{"compound": "ZrSSe (Se-Zr-S from the bottom) on ZrSe2 bilayer with the ZrSe2 layer on AbC and the ZrSSe layer on CbA sites", "system": "sites lettered from the bottom, anions in capitals, strained to a common lattice", "method": "r²SCAN+rVV10", "remark": "not checked against measurements", "stacking energy with respect to AbC AcB [meV per unit cell]": 70.13, "d_int (distance between the layers' facing atomic planes) [Å]": 3.701, "electrostatic potential step Δφ across the slab (vacuum above minus below) [mV]": 94.5}